DFT results

We ran r²SCAN+rVV10 with HSE06 band edges on I-42d CuBS2(110) on R-3m Sr2NBr(10-14) and found that its valence offset (film less substrate) is -1.09 eV and its conduction offset (film less substrate) is -1.23 eV.
We ran r²SCAN+rVV10 with HSE06 band edges on Fm-3m SrCl$_{2}$ (111)/Ibam SiSe$_{2}$ (010) and found that its valence offset (film less substrate) is -1.59 eV and its conduction offset (film less substrate) is 2.40 eV.